Simulation summary

Si(111) covered by Mo was studied in r2SCAN meta-GGA, where its specific interface energy γi equals 0.89 J m⁻².